| formula | symmetry | case | theory | remark | E_vac − EF [eV] |
|---|---|---|---|---|---|
| PdTl₂(101) | I4/mcm | 8.7-Å-thick slab | r2SCAN+SOC | - | 3.98 |
| TaWS₃Se | - | neutral missing sulfur atom (VS) (site 1 of 3) in a sheet, simulation box of 36 atoms | DFT (r2SCAN) | doubtful | 5.68 |
| WPd₄Au(110) | Pmmm | 4.5-Å-thick slab | MS-PBEl | - | 4.86 |
| Mg2InN | - | (11-20) film, about 8 Å thick (on the ordered crystal's own axes), with Sc for the outermost In | DFT (PBEsol) | - | 3.62 |